First-principles data

According to r2SCAN+rVV10, atomic S adsorbed on bare monoclinic ZrO2(-111) (coverage 0.75 per nm²) has a q_ads (Bader, net) of -0.11 e, a vacuum-level change caused by the adsorbate of 0.09 eV and an absolute value of the Hirshfeld magnetic moment on the adsorbate of 0.00 μ_B.
At the r2SCAN+rVV10 level, CF2 adsorbed on Ru(0001), with a quarter layer of O in hcp hollows (2×2) (coverage 0.99 per nm², intact) (remark: a lower site may have been missed; at best metastable, as a reacted form is lower in r2SCAN+rVV10) shows a q_ads (Bader, net) of -0.44 e and a Φ(with adsorbate) − Φ(without adsorbate) of 0.21 eV.
According to r2SCAN+rVV10, the SiH₃Cl/TiN(100) adsorption system with a bare substrate (undissociated, 0.86 molecules/nm²) (remark: the program warned about an electronic state; at best metastable, as a reacted form is lower in r2SCAN+rVV10) has a q_ads (Bader, net) of -0.03 e and a Φ(with adsorbate) − Φ(without adsorbate) of 1.16 eV.
According to rev-vdW-DF2, Ni(cyclo[CCHCHCHCH])Cp adsorbed on Al/Ni-terminated NiAl(110) has a total net Bader charge summed over the adsorbate atoms of -1.04 e, a ΔΦ_ads at an area of 1.64 nm² per adsorbate of -0.70 eV and a highest harmonic vibrational frequency of the adsorbate of 3151 cm⁻¹.
According to r2SCAN+rVV10, 1,3-dimethylimidazol-2-ylidene adsorbed on bare RuO2(110) (undissociated, 0.85 molecules/nm²) (remark: the slab's magnetism is unchecked; the slab's magnetism is probably much exaggerated) has a q_ads (Bader, net) of 0.35 e, a Φ(with adsorbate) − Φ(without adsorbate) of -1.65 eV and an absolute value of the Hirshfeld magnetic moment on the adsorbate of 0.04 μ_B.
At the r2SCAN+rVV10 level, Mn(MeCp)(CO)3 adsorbed on α-cristobalite SiO2(101) with 4.9 single silanols per nm² (undissociated, 0.61 molecules/nm²) shows a q_ads (Bader, net) of 0.00 e and a vacuum-level change caused by the adsorbate of 0.05 eV.
According to rev-vdW-DF2, SiF₂I on the Si/Ti-terminated C54 TiSi₂(131) surface (a < b < c setting) has a total net Bader charge summed over the adsorbate atoms of -0.75 e, a ΔΦ_ads at an area of 1.11 nm² per adsorbate of 0.51 eV and a highest harmonic vibrational frequency of the adsorbate of 827 cm⁻¹.
At the r2SCAN+rVV10 level, the HfCl₄/Si(100) adsorption system, bare p(2×2) substrate with buckled dimers (undissociated, 0.85 molecules/nm²) (remark: at best metastable, as a reacted form is lower in r2SCAN+rVV10) shows a q_ads (Bader, net) of -0.31 e and a vacuum-level change caused by the adsorbate of 0.24 eV.